DFT results

[optB88-vdW//rev-vdW-DF2] molybdenum (321) substrate carrying an adsorbed layer of atomic chlorine, 1.11 nm² cell (remark: the surface itself rearranges; a forced packing, past saturation): E_f per adsorbate at 14.4 nm⁻² (average, referenced to Cl₂(g)) = -2.00 eV
[RPBE//rev-vdW-DF2] atomic iodine overlayer on ZrSi₂(021) (Si termination, c < a < b), 0.92 nm² cell (remark: not checked against measurements): E_f per adsorbate at 1.1 nm⁻² (average, referenced to I2(g)) = -1.42 eV, E_f per adsorbate at 2.2 nm⁻² (average, referenced to I2(g)) = -1.37 eV, E_f per adsorbate at 3.3 nm⁻² (average, referenced to I2(g)) = -1.22 eV, E_f per adsorbate at 4.4 nm⁻² (average, referenced to I2(g)) = -1.12 eV, E_f per adsorbate at 5.5 nm⁻² (average, referenced to I2(g)) = -1.04 eV, E_f per adsorbate at 6.6 nm⁻² (average, referenced to I2(g)) = -0.92 eV